[r2SCAN with HSE06 band edges] ScInO3 (space group R-3, No. 148), Zr-for-Sc substitution (Zr_{Sc}), defect formation energy minimized over growth conditions (remark: further charges may be stable): formation energy with Fermi level in mid gap = -0.75 eV
[r2SCAN+rVV10] BiTiAsO5 (space group P-1): volume = 13.9 Å³/atom